Calculated properties

Q: What does LDA give for NbW2(10-10) surface [P-3m1] (7.8 Å film)?
A: The electron work function is 4.2 eV.